Computed values

1. aqueous [Sn(CH$_{2}$N$_{5}$)(CH$_{3}$N$_{5}$)(OH)] complex, distorted trigonal pyramidal, singlet, ligand bound by 2 ring N, protonated at ring N; ligand, in any protonation state: 5-aminotetrazolate: B3LYP-D4/C-PCM with no outer waters shortest bond length from Sn to the ligand's ring N 2.252 Å, longest bond length from Sn to the ligand's ring N 2.340 Å, tin–hydroxide bond length 2.103 Å